First-principles data

thermal ALD of Ru on Ru(0001) from Ru(cymene)(tmm), then HI, then H2 (doses: 10 Pa for 2 s then 100 Pa for 10 s then 100 Pa for 10 s, with 5 s purges, cymene: p-cymene, tmm: trimethylenemethane) was studied in a mean-field microkinetic model on r²SCAN+rVV10//rev-vdW-DF2 (worse than guessing on published processes) (remark: this model missed its lab check; the model has no sink for the precursor's carbon, so any that stays limits growth; no growth of Ru, with solid C favoured; that may be false, as this functional puts deposition too far uphill), where its net Ru deposition per ALD cycle at 100 °C equals 0.060 atoms/nm².